Simulation summary

CrPd4Au [C2/m] by r²SCAN → net magnetization 0.00 μ_B/atom
Ga3Sn [I4/mmm] by r²SCAN → absorptive part of the interband relative permittivity at 0.5 eV 74, absorptive part of the interband relative permittivity at 0.75 eV 34, absorptive part of the interband relative permittivity at 1 eV 39, absorptive part of the interband relative permittivity at 1.25 eV 49, absorptive part of the interband relative permittivity at 1.5 eV 48, absorptive part of the interband relative permittivity at 2 eV 29